interstitial oxygen at the commensurate interface between C54-phase TiSi2(001) and titanium-terminated TiN(111), 1.38 nm² per solute atom, 7:19 coincidence of surface unit cells, 4.2° in-plane rotation, strain in TiN of -3.1% and -3.6%, a-axis shortest and c-axis longest; r2SCAN meta-GGA (remark: not checked against measurements; an idealized interface, with no sites tried inside the TiN; may not be fully relaxed; the host has moments that may be an artifact; the interface was relaxed in a higher electronic state); segregation energy at the most stable site, relative to an interstitial site in bulk TiSi2 (negative = favourable): -2.77 eV
R3m InGaZnO4 with 11.1% of the Ga atoms replaced by Hf (1.4×10²¹ cm⁻³), crystal with separate Ga and Zn layers, neutral dopants in a periodic supercell, undoped r2SCAN lattice parameters, without SOC; HSE06 on r2SCAN geometries (remark: not checked against measurements); relative band velocity at EF (doped/undoped, with the dopant-array band-folding correction): 1.01; fraction of spectral weight remaining in the unfolded band at the Fermi surface (FS): 98 %; projection of the band onto Hf atoms at the Fermi surface: 1.1 %; host band weight on the substitution site before doping (at the Fermi surface): 1.8 %
non-crystalline In–Ga–Zn oxide with [In]:[Ga]:[Zn] = 10:1:1, In atom (bonded to 5 O; 2.86 Å from the defect) at an O vacancy (charge +2; the missing O was bonded to 3 In; nearest metals In at 2.4 Å, In at 2.6 Å, In at 2.9 Å, In at 2.9 Å and Zn at 3.2 Å); r2SCAN meta-GGA (remark: such values missed their lab check, which had only other elements; a learned potential made the glass); ¹¹⁵In quadrupolar coupling constant C_Q: 129 MHz; electric field gradient asymmetry parameter: 0.26
monoclinic HfO2 (space group P21/c), interstitial N next to interstitial N, charge -1, spin 1/2, about Ci symmetry, nucleus: Hf with 7 O at 2.09 to 2.35 Å and 2 N at 2.12 to 2.82 Å, 2.12 Å from the atom with the most spin, mean of 2 alike; DD-PBE0 on HSE06 geometries (remark: hardly checked against measurements for such a metal; the orbital term is left out, and may be large; the isotropic part lacks core polarization); A_iso(¹⁷⁷Hf): 106 MHz; ¹⁷⁷Hf anisotropic hyperfine parameter b (A∥ = a + 2b): 11.1 MHz